Simulation summary

Formula & System & Theory & ΔS(298 K, 1 bar) relative to separated reactants [J/(mol K)] & Length of the extra oxygen-gallium bond connecting the two reaction partners [angstrom] & Bond order (Mayer) of the additional O···Ga bonding interaction between the reactants & net Hirshfeld charge on the first reactant moiety [e] \\
\hline
entrance-channel complex of the gas-phase WO2Cl2 + Ga(CH3)3 → WO2(CH3)Cl + Ga(CH3)2Cl exchange reaction & singlet & ωB97X-D3(BJ) & -190.4 & 2.09 & 0.33 & -0.02 \\